Calculated properties

1. LiMn3S4F2 (P-3m1), -1% uniaxial strain along [11-20]: rVV10 magnetic moment per atom 1.19 μB/atom